formula  symmetry  case  method  remark  result
CdIn11Al12N24  Amm2  -  MS1  -  calculated widest gap near the Fermi level 0.488 eV; calculated gap between filled and empty levels 0.132 eV
Y3CoTe (110) surface  P21/m  film thickness 10.4 Å  SG4  doubtful: it includes the strain energy of another functional's geometry  surface energy 1.26 J/m2
Ca4Mg  Cc  neutral Mg monovacancy (VMg), supercell of 30 atoms  SOGGA  -  density of states within about 0.4 eV of the Fermi level 1.212 states/eV per atom
Co2AlSi2 (10-10) surface  P-3m1  film thickness 13.5 Å  DFT (PBEsol)  -  surface energy 2.55 J/m2
In6N4PAs  P3m1  O incorporated on the N sublattice (ON) (site 3 of 4), 1/12 substitution  HSE06 hybrid DFT  -  calculated gap between filled and empty levels 0.000 eV
Ru4FeIr4 (100) surface  I4/mmm  film thickness 8.0 Å  HSE06 hybrid DFT  doubtful  work function 4.36 eV
TiPt2S5Se  P3m1  In substituting for Pt (site 2 of 2), 12.5% In  r²SCAN+D3(BJ)  -  lattice constant a 3.549 Å; lattice constant c 15.97 Å; mean distance from the doped site to its 6 nearest neighbours 2.558 Å; change in volume per atom -0.319 %
PdIn2  I4/mcm  -  BLYP  doubtful: it includes the strain energy of another functional's geometry  energy of formation -0.27 eV/atom
Nb5Ni4P4  P-1  Au substituting for Ni, 1 in 8  HSE06 hybrid DFT  -  density of states within about 0.4 eV of the Fermi level 0.289 states/eV per atom
IrCuAl2  Cmme  Cd incorporated on the Al sublattice (CdAl) (12-fold site), 1/24 substitution  HISS  -  density of states within about 0.4 eV of the Fermi level 0.036 states/eV per atom
Pt4Cu3 (100) surface  I4/mmm  film thickness 5.4 Å  HISS  -  density of states within about 0.2 eV of the Fermi level 0.472 states/eV per atom
SnIn2GeP4  Fmm2  neutral P vacancy (site 1 of 2), 32-atom cell, from the pure elements  DFT (PBEsol)  doubtful  defect formation energy 0.35 eV
FeNi2 (001) surface  Cmcm  film thickness 7.0 Å  r2SCAN meta-GGA  -  surface energy 2.54 J/m2
Pd2AsSe (001) surface  P21/c  film thickness 5.7 Å  TM  doubtful: the average over energy may be far from the value at the Fermi level itself, and can even change the other way  density of states within about 0.2 eV of the Fermi level 0.577 states/eV per atom
Ti2CrRh  P4/mmm  -  PBEsol+DMFT  -  largest lasting moment of a d shell in the paramagnet 0.488 μB; largest instantaneous moment of a d shell 2.045 μB; mass enhancement of the quasiparticles 1.338
Fe2Pt2PdNi3  P4mm  -  r2SCAN meta-GGA  -  density of states within about 0.4 eV of the Fermi level 0.668 states/eV per atom; spin polarisation near the Fermi level -53.95 %; largest spin moment on one atom 3.456 μB
Cs2Te3 (100) surface  Immm  film thickness 4.4 Å  HSEsol  -  calculated smallest direct gap 1.770 eV
Nb8RuAl3C4  Imm2  neutral Ru interstitial (Ru_i), supercell of 32 atoms  r2SCAN meta-GGA  -  largest shift of a host atom 1.723 Å
Hf5CN4  I4/mmm  neutral Hf monovacancy (VHf) (next to 1 C and 5 N), supercell of 50 atoms  HISS  -  density of states within about 0.4 eV of the Fermi level 0.198 states/eV per atom
ScCu2Al  Fm-3m  Ta substituting for Sc, 1 in 8  MACE-MPA-0 (machine-learned potential)  -  substitution energy 1.12 eV
Sc6In2O (111) surface  Fm-3m  film thickness 20.5 Å  r²SCAN+D3(BJ)  -  density of states within about 0.2 eV of the Fermi level 1.168 states/eV per atom
Zr3CN2  P-6m2  neutral Zr monovacancy (VZr) (site 3 of 4), 36-atom supercell, referenced to the pure elements  DFT (PBEsol)  -  defect formation energy 8.34 eV
InAl2B2As5  Cm  (010) surface, 3.8 Å film  BEEF-vdW  -  electron affinity 4.16 eV
VRh3Ga2  P4/mmm  In incorporated on the Ga sublattice (In_Ga), 1/8 substitution  r2SCAN meta-GGA  -  lattice constant a 2.866 Å; lattice constant c 10.05 Å; mean distance from the doped site to its 12 nearest neighbours 2.745 Å; change in volume per atom 1.958 %